Calculations on Fe7InCN in P4/nmm with DFT (PBEsol) yield a formation enthalpy of -0.02 eV per atom. Calculations on TaNi$_7$ in #187 with AM05+SOC (remark: doubtful: the average over energy may be far from the value at the Fermi level itself, and can even change the other way) yield a mean density of states in a window of roughly ±0.2 eV centred on E$_F$ of 1.406 states/eV per atom. With PET-OMat-S (machine-learned potential), we obtain for Cu3AgHf2S4Se2 in P1 a K$_0$ of 60 GPa. With SevenNet-0 (machine-learned potential), we obtain for Hf$_3$TaAu$_8$ in #71 (remark: without LO-TO splitting) an ω$_{max}$(Γ) of 162 cm^-1. Calculations on Ba$_2$GeO$_4$ in #40 with DD-RSH-CAM yield a theoretical minimum direct energy gap of 6.810 eV. With PET-MAD-S 1.6 (machine-learned potential), we obtain for CuPS$_3$ in #2 a formation enthalpy of -0.17 eV per atom. Calculations on Mn$_3$AsCl$_2$Br in #6 (-1.5% (010) biaxial strain, out-of-plane dimension fixed) with PBEsol+DMFT yield a largest persistent d-electron local moment in the paramagnet of 4.827 μB and a largest instantaneous d-electron local moment of 4.845 μB. Calculations on RuNi$_2$Al$_3$ in #164 ((11$\bar{2}$0)-plane biaxial strain: +1.5%) with MACE-MPA-0 (machine-learned potential) yield an atomic volume of 12.9 Å3/atom. Calculations on La$_2$P in #139 ((001)-plane biaxial strain: -2.25%) with SevenNet-0 (machine-learned potential) yield an atomic volume of 26.9 Å3/atom. With PET-OMat-S (machine-learned potential), we obtain for Y$_2$PdMn$_3$Al$_4$ in #115 (remark: doubtful: it relaxed to a cell whose proportions differ from the given one's by over 8%) an elastic constant C$_{44}$ of 43.04 GPa, a Poisson's ratio ν$_H$ in the Hill approximation of 0.303, a polycrystalline longitudinal sound velocity of 4.487 km s⁻¹, an isotropic aggregate V$_S$ of 2.387 km s⁻¹ and a Debye temperature Θ$_D$ from the average sound velocity of 302.2 K. Calculations on ordered HfSnS$_{2.5}$Se$_{1.5}$ in #6 with r²SCAN+D3(BJ) yield an atomic volume of 24.1 Å3/atom. Calculations on Hf2Co2Ag in P4/mbm with PBEsol+SOC yield a mean density of states in a window of roughly ±0.2 eV centred on E$_F$ of 0.795 states/eV per atom.